Within PBEsol (partly with r2SCAN force constants) + T-matrix and Boltzmann transport, B_In in bixbyite In2O3 (In site with C2 symmetry, +2 charge state, B off-center, free-carrier scattering neglected) (remark: the same calculation in r2SCAN missed its lab check on dopants that give free carriers; the defect's scattering is probably a little low) is found to have a lattice contribution to the thermal conductivity at 300 K with 1 × 10¹⁷ defects per cm³ of 12.8 W m-1 K-1, a phononic thermal conductivity at 300 K with 1 × 10¹⁸ defects per cubic centimeter of 12.7 W m-1 K-1, a 300 K lattice thermal conductivity at a defect density of 1E19 cm-3 of 12.1 W m-1 K-1 and a lattice thermal conductivity κ_L (300 K, 1e20 defects/cm³) of 9.24 W m-1 K-1. Within r2SCAN + T-matrix and Boltzmann transport, Se_O in monoclinic Ga2O3 (threefold O site, two Ga_oct neighbors, charge +2, off-center Se, free-carrier scattering neglected, 1e20 cm⁻³ defects, b < c < a axis convention) (remark: this method missed its lab check on dopants that give free carriers; the defect's scattering is probably a little low) is found to have an a-axis phonon thermal conductivity at 300 K of 10.8 W m-1 K-1, a κ_ph (∥ b, T = 300 K) of 15.4 W m-1 K-1 and a phonon thermal conductivity normal to the (001) plane at 300 K of 13.5 W m-1 K-1. Within HSE06 (partly with r2SCAN force constants) + T-matrix and Boltzmann transport, P_i in wurtzite GaN (neutral charge state, 1 unpaired electron, defect concentration 1 × 10²⁰ cm⁻³) (remark: the same calculation in r2SCAN missed its lab check; leaves out scattering by the defect's spin or reorientation; from a small supercell, whose images affect the defect strongly) is found to have a lattice thermal conductivity perpendicular to the c axis at 300 K of 102 W m-1 K-1 and a c-axis lattice thermal conductivity κ_L at 300 K of 104 W m-1 K-1. Within PBEsol (partly with r2SCAN force constants) + T-matrix and Boltzmann transport, N_i in wurtzite ZnO (1 × 10^20 defects per cm^3, each with charge +1 and 2 unpaired electrons, no scattering by free carriers, mean over crystal directions) (remark: the same calculation in r2SCAN missed its lab check on dopants that give free carriers; the defect's scattering is probably a little low; leaves out scattering by the defect's spin or reorientation; from a small supercell, whose images affect the defect strongly) is found to have a κ_L (300 K, massless defect, IFC perturbation only) of 36.3 W m-1 K-1. B on In's site in ZnInGaO4 in R3m (ordered model, charge +3, 1 unpaired electron, B relaxed off the site, no free-carrier scattering, 1e20 defects/cm³, averaged over directions) was studied in HSE06 (partly with r2SCAN force constants) + T-matrix and Boltzmann transport (remark: the same calculation in r2SCAN missed its lab check on dopants that give free carriers; the defect's scattering is probably a little low; leaves out scattering by the defect's spin or reorientation; the real, disordered material conducts heat much less well), where its 300 K lattice thermal conductivity with phonon MFPs boundary-limited to 20 nm equals 4.34 W m-1 K-1, its 300 K lattice thermal conductivity with phonon MFPs boundary-limited to 100 nm equals 6.69 W m-1 K-1 and its 300 K lattice thermal conductivity with phonon MFPs boundary-limited to 1000 nm equals 10.5 W m-1 K-1. Li on C's site in 4H-SiC in P63mc (4H polytype, quasi-cubic (k) C site, charge +1, Li relaxed off the site, like an interstitial beside a vacancy, no free-carrier scattering, 1e20 defects/cm³, averaged over directions) was studied in PBEsol (partly with r2SCAN force constants) + T-matrix and Boltzmann transport (remark: the same calculation in r2SCAN missed its lab check on dopants that give free carriers; the defect's scattering is probably a little low; from a small supercell, whose images affect the defect strongly; sensitive to a small gap between the defect's levels), where its 300 K lattice thermal conductivity with phonon MFPs boundary-limited to 20 nm equals 21.0 W m-1 K-1, its 300 K lattice thermal conductivity with phonon MFPs boundary-limited to 100 nm equals 38.2 W m-1 K-1 and its 300 K lattice thermal conductivity with phonon MFPs boundary-limited to 1000 nm equals 59.6 W m-1 K-1. Mn on Si's site in diamond cubic Si in Fd-3m (charge +1, 2 unpaired electrons, no free-carrier scattering) was studied in PBEsol (partly with r2SCAN force constants) + T-matrix and Boltzmann transport (remark: the same calculation in r2SCAN missed its lab check on dopants that give free carriers; leaves out scattering by the defect's spin or reorientation; from a small supercell, whose images affect the defect strongly; sensitive to a small gap between the defect's levels), where its lattice contribution to the thermal conductivity at 300 K with 1 × 10¹⁷ defects per cm³ equals 131 W m-1 K-1, its phononic thermal conductivity at 300 K with 1 × 10¹⁸ defects per cubic centimeter equals 128 W m-1 K-1, its 300 K lattice thermal conductivity at a defect density of 1E19 cm-3 equals 110 W m-1 K-1 and its lattice thermal conductivity κ_L (300 K, 1e20 defects/cm³) equals 65.7 W m-1 K-1. Within PBEsol (partly with r2SCAN force constants) + T-matrix and Boltzmann transport, Cu_Hf in monoclinic HfO2 in P2_1/c (charge -2, 1 unpaired electron, off-site Cu, no free-carrier scattering, 1×10²⁰ cm⁻³, direction-averaged) (remark: the same calculation in r2SCAN missed its lab check on dopants that give free carriers; leaves out scattering by the defect's spin or reorientation; the host's anharmonic force constants fit less well than usual) is found to have a lattice thermal conductivity κ_L at 300 K in the mass-only approximation for defect scattering of 12.5 W m-1 K-1. Cr_Ge in diamond-cubic Ge (neutral defect with 2 unpaired electrons, concentration 1 × 10²⁰ cm⁻³) was studied in r2SCAN + T-matrix and Boltzmann transport (remark: this method missed its lab check; leaves out scattering by the defect's spin or reorientation), where its 300 K lattice thermal conductivity with phonon MFPs boundary-limited to 20 nm equals 6.86 W m-1 K-1, its 300 K lattice thermal conductivity with phonon MFPs boundary-limited to 100 nm equals 13.1 W m-1 K-1 and its 300 K lattice thermal conductivity with phonon MFPs boundary-limited to 1000 nm equals 22.0 W m-1 K-1.